First-principles data

crystal; case; theory; remark; log10 of the uptake rate ratio of Mo(110) to SiO2 at 250 °C
bare Mo(110) versus amorphous SiO2 with 4.1 OH per nm²; "initial uptake of MoOCl4 after the inhibitor (dimethylamino)trimethylsilane (100 Pa; a full layer wherever it stays), precursor at 10 Pa"; transition-state theory on rev-vdW-DF2//r2SCAN+rVV10 (no better than guessing on published processes); "this method missed its lab check on sticking probabilities; first steps on ideal surfaces, not a film's selectivity; one patch of a glass that a learned potential made; the slab has a lower form; this approach missed its lab check on selectivity; uptake on Mo(110) may be too high"; 20.2